First-principles data

crystal & space group & case & method & remark & result \\
\hline
HfTaVSi$_6$ & No. 3 & niobium atom occupying a tantalum lattice site, 1 in 4 & DFT-r2SCAN & - & electronic DOS in a window of about ±0.4 eV centered on the Fermi energy 0.275 states/eV per atom \\
MnAu$_5$In & No. 123 & gallium atom occupying an indium lattice site, 1 in 4 & DFT-PBEsol & - & electronic DOS in a window of about ±0.4 eV centered on the Fermi energy 0.464 states/eV per atom; spin polarization near the Fermi level -27.07 %; total spin magnetic moment of the cell 17.46 μ_B; largest atomic spin magnetic moment 4.147 μ_B \\
theta-TaN & - & chromium atom occupying a tantalum lattice site, 1 in 18 & DFT-r2SCAN & - & electronic DOS in a window of about ±0.4 eV centered on the Fermi energy 0.142 states/eV per atom \\
Cu$_2$SiGeO$_6$ & No. 25 & - & rev-vdW-DF2 & - & electronic DOS in a window of about ±0.4 eV centered on the Fermi energy 0.398 states/eV per atom \\
FeAl$_6$ & No. 63 & arsenic atom occupying an aluminum lattice site (site 3 of 3), 1 in 24 & DFT-PBEsol & - & electronic DOS in a window of about ±0.4 eV centered on the Fermi energy 0.392 states/eV per atom \\
Sr$_2$CaAu & No. 63 & yttrium atom occupying a calcium lattice site, 1 in 6 & DFT-PBEsol & - & electronic DOS in a window of about ±0.4 eV centered on the Fermi energy 1.052 states/eV per atom \\
ScVCr2O6 & R3 & Ni substituting for Cr (site 1 of 2), 1 in 8 & DFT-PBEsol & - & electronic DOS in a window of about ±0.4 eV centered on the Fermi energy 0.411 states/eV per atom; spin polarization near the Fermi level -79.38 %; total spin magnetic moment of the cell 16 μ_B; largest atomic spin magnetic moment 2.338 μ_B \\
Sr$_2$Bi$_3$ & No. 52 & neutral bismuth-site vacancy (10-fold site), 40-atom cell & DFT-HSE06 & - & electronic DOS in a window of about ±0.4 eV centered on the Fermi energy 0.283 states/eV per atom \\
Na2CoSe2 & Ibam & Cr substituting for Co, 1 in 6 & DFT-PBEsol & not the ground state & electronic DOS in a window of about ±0.4 eV centered on the Fermi energy 0.645 states/eV per atom; spin polarization near the Fermi level -43.93 %; total spin magnetic moment of the cell 12.91 μ_B; largest atomic spin magnetic moment 2.064 μ_B \\
Sn$_2$Si$_4$C$_3$Ge$_3$ & No. 1 & - & r²SCAN+SOC & - & electronic DOS in a window of about ±0.4 eV centered on the Fermi energy 0.178 states/eV per atom \\
Ba2MgPd4In3 & C222 & - & r²SCAN+SOC & - & electronic DOS in a window of about ±0.4 eV centered on the Fermi energy 0.507 states/eV per atom \\
NbNiSn & F-43m & - & DFT-PBEsol & - & electronic DOS in a window of about ±0.4 eV centered on the Fermi energy 1.183 states/eV per atom \\
δ′-Ti$_2$N & No. 141 & - & DFT-HSE06 & - & electronic DOS in a window of about ±0.4 eV centered on the Fermi energy 0.302 states/eV per atom \\
Co5Pt2Pd & I4/mmm & Ga substituting for Co (next to 8 Co and 4 Pt), 1 in 20 & DFT-PBEsol & - & electronic DOS in a window of about ±0.4 eV centered on the Fermi energy 1.135 states/eV per atom; spin polarization near the Fermi level -60.11 %; total spin magnetic moment of the cell 37.53 μ_B; largest atomic spin magnetic moment 1.841 μ_B \\
Hf$_3$Sn$_5$B$_4$N$_4$ & No. 8 & - & AM05 & - & electronic DOS in a window of about ±0.4 eV centered on the Fermi energy 0.312 states/eV per atom \\
Ti$_3$S$_5$Te & No. 156 & phosphorus atom occupying a tellurium lattice site, 1 in 4 & vdW-DF-cx & - & electronic DOS in a window of about ±0.4 eV centered on the Fermi energy 0.314 states/eV per atom \\
MgLa$_2$CBi & No. 123 & tin atom occupying a magnesium lattice site, 1 in 6 & DFT-PBEsol & - & electronic DOS in a window of about ±0.4 eV centered on the Fermi energy 0.453 states/eV per atom \\
Hf$_6$MnP$_2$ & No. 189 & - & DFT-PBEsol & - & electronic DOS in a window of about ±0.4 eV centered on the Fermi energy 0.807 states/eV per atom; spin polarization near the Fermi level 0.53 %; largest atomic spin magnetic moment 0.736 μ_B \\
B2 RhAl & Pm-3m & Li substituting for Al, 1 in 16 & TM & - & electronic DOS in a window of about ±0.4 eV centered on the Fermi energy 0.191 states/eV per atom \\
MoAs$_2$ & No. 12 & silicon atom occupying a molybdenum lattice site, 1 in 12 & r²SCAN+SOC & - & electronic DOS in a window of about ±0.4 eV centered on the Fermi energy 0.386 states/eV per atom \\
Y$_3$PdZn$_2$ & No. 123 & neutral nitrogen interstitial, 24-atom cell & MS-PBEl & - & electronic DOS in a window of about ±0.4 eV centered on the Fermi energy 0.608 states/eV per atom \\
Au$_4$Cu & No. 139 & neutral gold-site vacancy (next to 12 Au), 25-atom cell & DFT-PBEsol & - & electronic DOS in a window of about ±0.4 eV centered on the Fermi energy 0.268 states/eV per atom \\
Mg$_3$Pd$_4$Sb & No. 166 & neutral antimony-site vacancy, 32-atom cell & HSE03 & - & electronic DOS in a window of about ±0.4 eV centered on the Fermi energy 0.313 states/eV per atom \\
ZrNi$_2$Si$_2$ & No. 139 & gold atom occupying a silicon lattice site, 1 in 10 & DFT-r2SCAN & - & electronic DOS in a window of about ±0.4 eV centered on the Fermi energy 0.618 states/eV per atom \\